First-principles data

Compound & Symmetry & Case & Functional & Remark & Result \\
\hline
CdZn2Se3 & Cc & (010) surface, 18.4 Å film & HSE06 & - & mean distance to the nearest neighbour 2.476 Å; distance between the film's outermost nuclei 16.86 Å; shortest distance between two atoms 2.389 Å \\
tetragonal AlRh$_2$Ta & I4/mmm & - & mBEEF & - & density of states within about 0.2 eV of the Fermi level 0.391 states/eV per atom; mean Fermi velocity 3.585 10⁵ m/s \\
monoclinic Pd$_2$Pt$_5$Fe$_5$ & C2/m & - & MS1 & - & net moment 1.48 μB per atom \\
Gd2CuO4 & Cmce & neutral Gd-on-Cu antisite, 28-atom cell & r²SCAN & - & density of states within about 0.4 eV of the Fermi level 0.061 states/eV per atom; spin polarisation near the Fermi level 2.71 %; net spin moment of the cell 63 μB; largest spin moment on one atom 6.913 μB \\
hexagonal Mo$_3$Cs$_2$As$_3$ & P$\bar{6}$m2 & point defect Al$_{\mathrm{As}}$ (site 2 of 2), on 1 of 12 sublattice sites & r²SCAN & - & lattice constant a 10.90 Å; lattice constant c 4.451 Å; mean distance from the doped site to its 4 nearest neighbours 2.718 Å; change in volume per atom 0.855 % \\
tetragonal Al$_2$CoRh$_2$CrTi$_2$ & P$\bar{4}$m2 & point defect Pt$_{\mathrm{Rh}}$ (site 1 of 2), on 1 of 8 sublattice sites & r²SCAN & - & substitution energy 0.01 eV \\
tetragonal YOCl & - & point defect F$_{\mathrm{O}}$, on 1 of 8 sublattice sites & LDA & - & calculated widest gap near the Fermi level 4.541 eV; calculated gap between filled and empty levels 0.000 eV \\
RhPt2Ni5 & I4/mmm & - & LDA & - & density of states within about 0.4 eV of the Fermi level 1.741 states/eV per atom; spin polarisation near the Fermi level -26.00 %; largest spin moment on one atom 0.732 μB \\
monoclinic Al$_4$Ga$_2$As$_3$Sb$_3$ & Pm & point defect V$_{\mathrm{Al}}^{×}$ (site 3 of 4), supercell of 24 atoms & HSE06 & - & calculated widest gap near the Fermi level 0.540 eV; calculated gap between filled and empty levels 0.000 eV \\
monoclinic GaZnAgTe$_3$ & Cm & (010) face, 6.5 Å thick & HSE06 & - & mean distance to the nearest neighbour 2.610 Å; distance between the film's outermost nuclei 4.998 Å; shortest distance between two atoms 2.535 Å \\
tetragonal CuHfSc & I4mm & - & r²SCAN & - & density of states within about 0.4 eV of the Fermi level 1.135 states/eV per atom \\
monoclinic TiNi & P2$_1$/m & (100) face, 5.6 Å thick & r²SCAN & - & work function 3.09 eV \\
Ca8RhAg2 & C2/m & (100) surface, 8.7 Å film & r²SCAN & - & density of states within about 0.2 eV of the Fermi level 0.645 states/eV per atom \\
orthorhombic GeSi$_6$C & Pmm2 & point defect Sn$_{\mathrm{Si}}$ (site 1 of 6), on 1 of 48 sublattice sites & GGA-PBEsol & - & density of states within about 0.4 eV of the Fermi level 0.106 states/eV per atom \\
cubic Ir$_6$Hf$_2$B & Fm$\bar{3}$m & - & HSE06 & - & volume 14.3 Å³ per atom \\
orthorhombic Pb$_3$Sr$_5$F & Fmmm & point defect V$_{\mathrm{Sr}}^{×}$ (4-fold site), supercell of 36 atoms & r²SCAN+SOC & - & density of states within about 0.4 eV of the Fermi level 0.516 states/eV per atom \\
beta-InSe & - & point defect Au$_{\mathrm{Se}}$, on 1 of 16 sublattice sites & r²SCAN+D4 & doubtful: the moment doesn't fit the electron count, so bands are partly filled on this k-mesh & net spin moment of the cell 0.780 μB; largest spin moment on one atom 0.091 μB \\
ZnCd3Ge4N8 & P1 & - & SevenNet-0 (machine-learned potential) & - & energy of formation -0.05 eV per atom \\
orthorhombic Sn$_4$AgRu & Fmmm & point defect Ag$_{\mathrm{Sn}}^{×}$ (site 1 of 2), supercell of 24 atoms & r²SCAN & - & mean outward shift of the defect site's first shell of neighbours -0.032 Å; largest shift of a host atom 0.151 Å \\
chalcopyrite ZnGeSb$_2$ & I$\bar{4}$2d & - & LDA & - & elastic constant C44 38.94 GPa; highest zone-centre vibration of the computed cell 233.9 cm⁻¹; Poisson's ratio (Hill average) 0.283; longitudinal speed of sound in a polycrystal 4.200 km/s; transverse speed of sound in a polycrystal 2.311 km/s; elastic Debye temperature 253.9 K \\
tetragonal Rb$_2$GeBr$_2$I$_2$ & I4/mmm & (001) face, 9.1 Å thick & GGA-PBEsol & - & ionization potential 4.55 eV \\
Al3BN2P2 & P-4m2 & neutral N vacancy, 64-atom cell & r²SCAN+D3(BJ) & doubtful: the result may have an error that comes from the set-up or the analysis & largest spin moment on one atom 0.067 μB \\
monoclinic Pt$_3$Zr$_2$Se$_{10}$ & C2/m & sheet, layer count 1 & LDA & doubtful & mean electron mass 0.39 electron masses \\
tetragonal SnCa$_4$P & P4/mmm & (101) face, 8.2 Å thick & HISS+SOC & - & calculated band gap 0.00 eV \\